Computed values

| formula | space group | functional | result |
|---|---|---|---|
| Ti5P2Te4 | R-3m, No. 166 | r2SCAN+rVV10 | mean Bader effective charge QB of Ti 1.41 e; mean Bader effective charge QB of P -1.73 e; mean Bader effective charge QB of Te -0.90 e |
| Ag4Te2Se | C2/m, No. 12 | DFT-r2SCAN | plasma frequency ωp 1.85 eV; √⟨v_F²⟩ 4.58 ×10⁵ m/s; ρλ 70.5 ×10⁻¹⁶ Ω m²; minimum plasma energy ħω_p 1.07 eV; maximum Drude plasma frequency 2.27 eV; ρλ product along the best axis 51.9 ×10⁻¹⁶ Ω m² |
| Mg2Au6Sn | C2/m, No. 12 | DFT-r2SCAN | R at λ = 450 nm 69 %; R at λ = 550 nm 74 %; R at λ = 633 nm 77 %; R at λ = 650 nm 77 % |
| Mg2ZnS3 | Cc | r2SCAN + spin-orbit coupling | split-off energy Δso 0.070 eV; spin splitting of the valence band 0.00 meV; energy separation of the spin-split conduction bands 0.00 meV |
| KIn3I8 | C2/m, No. 12 | r2SCAN+rVV10 | enthalpy of formation -0.7 eV atom⁻¹ |
| Ni3Cu | R-3m, No. 166 | DFT-r2SCAN | ε2^inter(3 eV) 10; ε2^inter(5 eV) 5.7 |
| CsPaB2O6 | Pmn2_1, No. 31 | DFT-r2SCAN | Vzz(B) 3.06 ×10²¹ V/m²; asymmetry parameter of the electric field gradient at B 0.22; unsigned quadrupole coupling constant (QCC) of B 3.00 MHz; highest-frequency B NQR line 1.51 MHz |
| MgGaAl6 | Amm2, No. 38 | DFT-r2SCAN | theoretical band gap 0.0 eV |
| ordered Ba0.2Sr0.8Mg | P4/mmm, No. 123 | DFT-r2SCAN | ε2^inter(3 eV) 4.8; ε2^inter(5 eV) 1.6 |
| TlGeS2 | Pnma, No. 62 | r2SCAN+rVV10 | effective mass of electrons along the crystallographic b axis 0.35 m₀; effective mass of electrons along the crystallographic a axis 0.38 m₀; electron effective mass along c 2.9 m₀ |
| VFeNiGa | F-43m, No. 216 | DFT-HSE06 | theoretical band gap 0.0 eV |
| VWPd6 | P-6m2, No. 187 | DFT-r2SCAN | unscreened free-electron (Drude) plasma energy 3.80 eV; smallest principal value of unscreened ħω_p 2.23 eV; lowest plasmon energy 8.93 eV; solar absorptance αs (opaque) 36 %; daylight transmittance of a 10 nm film 12 %; width of the photon-energy range with hyperbolic dispersion 0.00 eV |
| SrPd2F8 | C2/m | DFT-r2SCAN | mean Bader effective charge QB of Sr 1.77 e; mean Bader effective charge QB of Pd 1.62 e; mean Bader effective charge QB of F -0.63 e |
| NiIrCl6 | P-31c, No. 163 | r2SCAN+U+rVV10 | enthalpy of formation -0.8 eV atom⁻¹ |
| antiperovskite Li3OBr | Pm-3m, No. 221 | DFT-r2SCAN | slope of Eg versus pressure 23.2 meV/GPa; theoretical band gap volume deformation potential -1.24 eV; theoretical direct band gap deformation potential ∂Eg,dir/∂ln V -1.24 eV; bulk modulus B 53.3 GPa |
| Ni3Pt4Ga2 | C2/m | DFT-r2SCAN | μ0M 0.21 T; Fermi-level spin polarization -31 % |
| BaCuZnP2 | C2/m, No. 12 | DFT-r2SCAN | Ba 5p orbital occupancy per atom 6.0; occupied Ba 5p band centre relative to EF -13.39 eV; Cu 3d orbital occupancy per atom 9.7; occupied Cu 3d band centre relative to EF -3.06 eV; Zn 3d orbital occupancy per atom 10; occupied Zn 3d band centre relative to EF -7.19 eV |
| NbON | Fdd2, No. 43 | DFT-r2SCAN | nearest-neighbour Nb–O distance 2.00 angstrom; nearest-neighbour Nb–N distance 2.05 angstrom |
| C8H16N6S2 | C2/c, No. 15 | r2SCAN+rVV10 shifted to the HSE06 gap | direct absorption edge (α = 1 μm⁻¹) 2.94 eV; theoretical absorption onset relative to the band gap 0.27 eV; direct absorption edge (α = 10 μm⁻¹) 3.60 eV; direct contribution to the absorption coefficient at 589 nm 0.00 per μm; ideal PCE at 0.5 μm absorber thickness (direct transitions only) 4.9 % |
| A15 Nb3Ge | Pm-3n | DFT-r2SCAN | Nb-4d N(EF) per eV per Nb atom 1.51; Ge-4s N(EF) per eV per Ge atom 0.042; Ge-4p N(EF) per eV per Ge atom 0.35 |
| TlCeF5 | Immm, No. 71 | DFT-r2SCAN | cell volume per atom 24 Å3/atom |
| ScMgIn | P3m1 | DFT-r2SCAN | cell volume per atom 22 Å3/atom |
| TlAsO3 | R-3 | r2SCAN+rVV10 | conduction-band density-of-states effective mass 3.3 m₀; electron effective density of states (Nc) at 300 K 1.5e+20 cm⁻³; energy distance from the lowest conduction band to the next 1.14 eV; hole eff. mass 0.52 m₀; hole density-of-states effective mass 0.60 m₀; VB effective density of states at 300 K 1.2e+19 cm⁻³ |
| MgCuGe | P4/nmm, No. 129 | DFT-r2SCAN | mean Bader effective charge QB of Mg 1.60 e; mean Bader effective charge QB of Cu -0.32 e; mean Bader effective charge QB of Ge -1.28 e |